Calculated properties

## InSbS (C2/m)
r2SCAN+D4 results
hole mass (harmonic mean over directions): 0.593 m_e

## Ir5 P1 Zr1 (P4/mmm, tetragonal), hafnium atom occupying a zirconium lattice site (HfZr), sublattice concentration 1/4
PBEsol results
density of states within about 0.4 eV of the Fermi level: 0.594 states/eV per atom

## Hf1 Se1 Ti2 (Cmcm, orthorhombic)
HISS results
computed band gap: 0.00 eV

## Al1 Ga2 Ru3(100) surface (Cmmm, orthorhombic), d_slab = 8.4 Å
r²SCAN results
density of states within about 0.2 eV of the Fermi level: 0.949 states/eV per atom

## Br4 Cl2 Hf1 In2(001) surface (C2/m, monoclinic), d_slab = 11.9 Å
HISS+SOC results
electron affinity: 3.20 eV

## Co2Al3 (R-3m)
LDA results
remark: doubtful: it includes the strain energy of another functional's geometry
formation energy: -0.21 eV/atom

## SrMg11Pt (P-1), neutral Sr-on-Mg antisite (next to 8 Mg and 2 Pt), 26-atom cell
vdW-DF-cx results
density of states within about 0.4 eV of the Fermi level: 0.486 states/eV per atom

## Cd5HgSeTe5 (P3m1), Zn substituting for Hg, 1 in 4
DD-RSH-CAM results
computed widest gap near the Fermi level: 1.262 eV
computed gap between filled and empty levels: 1.262 eV

## Au6Ag2In (C2/m)
HSE12s results
remark: doubtful
density of states within about 0.2 eV of the Fermi level: 0.199 states/eV per atom

## zinc gallium selenide (P-42m, tetragonal), arsenic atom occupying a selenium lattice site (AsSe), sublattice concentration 1/16
GW (G0W0@r2SCAN) results
computed widest gap near the Fermi level: 1.111 eV
computed gap between filled and empty levels: 1.111 eV
measured: undoped ZnGa2Se4 (phase not stated): band gap = 2.2 eV (298 K, approximate)

## Au1 Hf4 Rh1 (P4/mmm, tetragonal), yttrium atom occupying a hafnium lattice site (YHf) (13-fold site), sublattice concentration 1/16
PBEsol results
substitution energy: 0.81 eV

## Pb4SnS3Se2 (Imm2)
r²SCAN results
remark: doubtful
mean electron effective mass: 0.14 m_e

## LaPtSbO6 (P312), (11-20) surface, 5.3 Å film
HSE06 results
ionization energy: 7.17 eV

## Pd4 Pt2 Sc7 Ta1 Zn2 (Cm, monoclinic), pair arrangement: intermediate
r²SCAN results
density of states within about 0.4 eV of the Fermi level: 0.680 states/eV per atom

## manganese carbodiimide (R-3m, rhombohedral), phosphorus atom occupying a nitrogen lattice site (PN), sublattice concentration 1/16
r²SCAN results
lattice constant a: 3.370 Å
lattice constant c: 14.44 Å
mean distance from the doped site to its nearest neighbour: 1.614 Å
change in volume per atom: 3.958 %

## Ga4 La1 Ni1 Ru2 (R-3m, rhombohedral)
SevenNet-l3i5 (machine-learned potential) results
elastic constant C44: 38.03 GPa
Poisson's ratio (Hill average): 0.370
longitudinal speed of sound in a polycrystal: 4.526 km/s
transverse speed of sound in a polycrystal: 2.057 km/s
elastic Debye temperature: 268.6 K

## Ni5SnAs2, (001) film, about 11 Å thick (on the ordered crystal's own axes), with Sb for the outermost As
PBEsol results
work function: 4.64 eV

## MgLa2Sn9 (P4/mmm), neutral La vacancy, 24-atom cell
HSE06 results
density of states within about 0.4 eV of the Fermi level: 0.433 states/eV per atom

## Te6 Zr5 (P-3m1, trigonal), phosphorus atom occupying a tellurium lattice site (PTe) (site 3 of 3), sublattice concentration 1/18
PBEsol results
substitution energy: -0.03 eV

## S1 Se1 Sn1 Zn1 (P3m1, trigonal), two-dimensional crystal, 2 monolayers
r2SCAN+rVV10 results
mean distance to the nearest neighbour: 2.478 Å
height between the outermost atoms: 12.85 Å
mean spacing of the layers: 8.008 Å

## Se10 Sn3 V2 (C2/m, monoclinic)
r2SCAN+D3(BJ) results
formation energy: -0.53 eV/atom

## MoInO4 (P21/c), (001) surface, 7.3 Å film
HSE06 results
ionization energy: 6.66 eV

## gallium tantalate (Pnc2, orthorhombic), neutral antisite tantalum on the gallium sublattice (TaGa), 24-atom supercell, referenced to the pure elements
HSE06 results
formation energy: -0.40 eV

## WMo8Pt3 (P2/m), neutral Pt-on-Mo antisite (site 5 of 5), 24-atom cell, from the pure elements
vdW-DF-cx results
remark: doubtful: it includes the strain energy of another functional's geometry
formation energy: -0.76 eV

## Sr2SO5 (C2)
r²SCAN results
bulk modulus: 61 GPa

## Ba1 H6 Ir1 Na1 (F-43m, cubic), manganese atom occupying an iridium lattice site (MnIr), sublattice concentration 1/4
vdW-DF-C09 results
net spin moment of the cell: 2 μB
largest spin moment on one atom: 1.892 μB

## Al3 As2 In5 Sb6 (Pm, monoclinic), selenium atom occupying an antimony lattice site (SeSb) (site 1 of 6), sublattice concentration 1/12
r²SCAN results
remark: doubtful
substitution energy: -0.22 eV

## zinc blende beryllium oxide(110) surface, d_slab = 10.8 Å
PBEsol results
ionization energy: 7.26 eV

## Cd2 Mg1 O4 Zn1 (C2/m, monoclinic), copper atom occupying a cadmium lattice site (CuCd), sublattice concentration 1/8
r2SCAN+D3(BJ)-ATM results
net spin moment of the cell: 1 μB
largest spin moment on one atom: 0.649 μB

## Li2ZrF6 (P-31m), (10-11) surface, 6.3 Å film
PBEsol results
ionization energy: 9.85 eV

## In1 N6 Sc2 Y3 (P-3m1, trigonal), neutral antisite yttrium on the scandium sublattice (YSc), 36 atoms/cell
r²SCAN results
mean outward shift of the defect site's first shell of neighbours: 0.072 Å
largest shift of a host atom: 0.084 Å

## In2 Pd1 Y6 (P-62m, hexagonal), lutetium atom occupying an yttrium lattice site (LuY) (14-fold site), sublattice concentration 1/18
r²SCAN results
substitution energy: -0.01 eV